Simulation summary

formula  system  theory  remark  result
polar orthorhombic (Pca21) ZrO2 with Ce on 6.25% of the cation sites  zero external stress, one Zr30Ce2O64 SQS supercell, one domain, index 1 for the long axis and 3 for the polar axis, pointing along P relative to fluorite  PBEsol  not checked against measurements  piezoelectric stress coefficient e33 -1.66 C m⁻²; piezoelectric stress coefficient e31 -1.50 C m⁻²; piezoelectric stress coefficient e32 -1.80 C m⁻²; piezoelectric stress coefficient e15 -0.21 C m⁻²; piezoelectric stress coefficient e24 0.78 C m⁻²
Mo(NH)F3* + H* → Mo(NH)F2* + HF* on the Mo/N-terminated β-Mo2N(001) surface  -  harmonic transition-state theory on r2SCAN+rVV10//rev-vdW-DF2  the same calculation in rev-vdW-DF2 missed its lab check on barriers  log10 of the forward rate coefficient in s⁻¹ per surface site at 200 °C, for unit coverages of the reactants -11.8; log10 of the forward rate coefficient in s⁻¹ per surface site at 300 °C, for unit coverages of the reactants -7.3; log10 of the forward rate coefficient in s⁻¹ per surface site at 400 °C, for unit coverages of the reactants -4.1; log₁₀(k_−1/s⁻¹), reverse step, per site with θ = 1 for each reacting adsorbate, T = 300 °C 9.6